Crystal; Space group; Functional; Effective mass of electrons in the (001) plane [m_e]
CoPt3O8; R-3m; r2SCAN+rVV10; 3.8